First-principles data

* 3C-SiC (F-43m), P on Si's site next to a vacancy of Si, 3C polytype, charge -1, spin 1, about Cs symmetry, nucleus: C with 3 Si at 1.82 to 1.83 Å, 3.32 Å from the atom with the most spin: r2SCAN on HSE06 geometries (remark: in a test radical the isotropic part was over 25% off the all-electron value) isotropic ¹³C hyperfine coupling constant 79.6 MHz, anisotropic ¹³C HFC A_aniso (A∥ = A_iso + 2A_aniso) 23.0 MHz
* diamond (carbon), Tc substitutional (TcC), charge 0, spin 1/2, about D2d symmetry, nucleus: C with 3 C at 1.50 to 1.51 Å and 1 Tc at 1.83 Å, 1.83 Å from the atom with the most spin, mean of 4 alike: r2SCAN on HSE06 geometries (remark: in a test radical the isotropic part was over 25% off the all-electron value) isotropic ¹³C hyperfine coupling constant -13.4 MHz, anisotropic ¹³C HFC A_aniso (A∥ = A_iso + 2A_aniso) 0.72 MHz